Computed values

HSE06 hybrid DFT gives SrMgOsO6 (space group P-31c) a calculated minimum direct energy gap of 2.47 eV.